The recoil ejection of SiH3 from the surface of Si(111), with one H on each top Si atom, then modified (added H: 6.9 per nm²) (kick along the outward normal to the group SiH3 as a whole, which has 1 Si-Si bond to the surface and whose Si lies 0.68 Å below the highest atom, 1.15 nm² cell at 0 K) was studied in r2SCAN molecular dynamics (remark: not checked against measurements), where its estimated outward kinetic energy Ek retained by SiH₃ after ejection by a recoil of 3.853 eV equals 0.15 eV and its estimated outward kinetic energy Ek retained by SiH₃ after ejection by a recoil of 4.315 eV equals 0.74 eV.